Calculated properties

According to Boltzmann equation in r²SCAN, with Pt's mass set to 72.6, PtNiF6 in R-3 (temperature: 300, mass of: Pt, mass: 72.6) (remark: without scattering by spins) has a κ_L along b at 300 K (r2SCAN, phonon BTE, modified mass for one element) of 10.56 W/m·K and a phonon thermal conductivity in the c direction at 300 K from the BTE with r2SCAN force constants and one element assigned a different mass of 16.64 W/m·K.
At the Boltzmann equation in r²SCAN+rVV10, with Ga's mass set to 7 level, Hf2GaN in P63/mmc (temperature: 300, mass of: Ga, mass: 7.0) (remark: without scattering by electrons; metallic, and in good metals electrons carry most of the heat; the lattice part leaves out scattering by electrons, so may be too high) shows a κ_L along b at 300 K (r2SCAN, phonon BTE, modified mass for one element) of 61.65 W/m·K and a phonon thermal conductivity in the c direction at 300 K from the BTE with r2SCAN force constants and one element assigned a different mass of 34.60 W/m·K.
According to Boltzmann equation in r²SCAN, with Ga's mass set to 114.8, Ti4GaAlN2 in P-6m2 (temperature: 300, mass of: Ga, mass: 114.8) (remark: without scattering by electrons; metallic, and in good metals electrons carry most of the heat; the lattice part leaves out scattering by electrons, so may be too high) has a κ_L along b at 300 K (r2SCAN, phonon BTE, modified mass for one element) of 22.67 W/m·K and a phonon thermal conductivity in the c direction at 300 K from the BTE with r2SCAN force constants and one element assigned a different mass of 7.37 W/m·K.
According to Boltzmann equation in r²SCAN, with Te's mass set to 45, Sc2SiTe in I41/amd (temperature: 300, mass of: Te, mass: 45.0) (remark: without scattering by electrons; metallic, and in good metals electrons carry most of the heat; the lattice part leaves out scattering by electrons, so may be too high) has a κ_L along b at 300 K (r2SCAN, phonon BTE, modified mass for one element) of 16.29 W/m·K and a phonon thermal conductivity in the c direction at 300 K from the BTE with r2SCAN force constants and one element assigned a different mass of 13.28 W/m·K.
At the Boltzmann equation in r²SCAN+rVV10, with Ga's mass set to 27 level, Ga4MnZnS8 in P-4 (temperature: 300, mass of: Ga, mass: 27.0) (remark: without scattering by spins) shows a κ_L along b at 300 K (r2SCAN, phonon BTE, modified mass for one element) of 10.07 W/m·K and a phonon thermal conductivity in the c direction at 300 K from the BTE with r2SCAN force constants and one element assigned a different mass of 11.35 W/m·K.
According to Boltzmann equation in r²SCAN+rVV10, with Ga's mass set to 114.8, Sn2GaSb in I-42d (temperature: 300, mass of: Ga, mass: 114.8) (remark: without scattering by electrons; metallic, and in good metals electrons carry most of the heat; the lattice part leaves out scattering by electrons, so may be too high) has a κ_L along b at 300 K (r2SCAN, phonon BTE, modified mass for one element) of 12.36 W/m·K and a phonon thermal conductivity in the c direction at 300 K from the BTE with r2SCAN force constants and one element assigned a different mass of 11.47 W/m·K.
At the Boltzmann equation in r²SCAN+rVV10, with Te's mass set to 64 level, La2GaTe in Cmcm (temperature: 300, mass of: Te, mass: 64.0) (remark: without scattering by electrons or spins; metallic, and in good metals electrons carry most of the heat; the lattice part leaves out scattering by electrons, so may be too high) shows a κ_L along b at 300 K (r2SCAN, phonon BTE, modified mass for one element) of 2.47 W/m·K and a phonon thermal conductivity in the c direction at 300 K from the BTE with r2SCAN force constants and one element assigned a different mass of 5.60 W/m·K.
At the Boltzmann equation in r²SCAN, with Te's mass set to 54 level, Sc2GeTe in R-3m (temperature: 300, mass of: Te, mass: 54.0) (remark: without scattering by electrons; metallic, and in good metals electrons carry most of the heat; the lattice part leaves out scattering by electrons, so may be too high) shows a κ_L along b at 300 K (r2SCAN, phonon BTE, modified mass for one element) of 17.93 W/m·K and a phonon thermal conductivity in the c direction at 300 K from the BTE with r2SCAN force constants and one element assigned a different mass of 15.13 W/m·K.
According to Boltzmann equation in r²SCAN, with S's mass set to 91, Zr3AuS in Cmcm (temperature: 300, mass of: S, mass: 91.0) (remark: without scattering by electrons; metallic, and in good metals electrons carry most of the heat; the lattice part leaves out scattering by electrons, so may be too high) has a κ_L along b at 300 K (r2SCAN, phonon BTE, modified mass for one element) of 1.93 W/m·K and a phonon thermal conductivity in the c direction at 300 K from the BTE with r2SCAN force constants and one element assigned a different mass of 4.51 W/m·K.
At the Boltzmann equation in r²SCAN, with Cd's mass set to 24.3 level, MnCd3Te4 in I-42m (temperature: 300, mass of: Cd, mass: 24.3) (remark: without scattering by spins) shows a κ_L along b at 300 K (r2SCAN, phonon BTE, modified mass for one element) of 8.66 W/m·K and a phonon thermal conductivity in the c direction at 300 K from the BTE with r2SCAN force constants and one element assigned a different mass of 8.44 W/m·K.
According to Boltzmann equation in r²SCAN, with Al's mass set to 114.8, Al6IrO12 in R-3 (temperature: 300, mass of: Al, mass: 114.8) (remark: without scattering by spins) has a κ_L along b at 300 K (r2SCAN, phonon BTE, modified mass for one element) of 8.10 W/m·K and a phonon thermal conductivity in the c direction at 300 K from the BTE with r2SCAN force constants and one element assigned a different mass of 8.30 W/m·K.
At the Boltzmann equation in r²SCAN, with Cs's mass set to 39.1 level, IrCs4O4 in C2/m (temperature: 300, mass of: Cs, mass: 39.1) (remark: without scattering by spins) shows a κ_L along b at 300 K (r2SCAN, phonon BTE, modified mass for one element) of 1.52 W/m·K and a phonon thermal conductivity in the c direction at 300 K from the BTE with r2SCAN force constants and one element assigned a different mass of 1.14 W/m·K.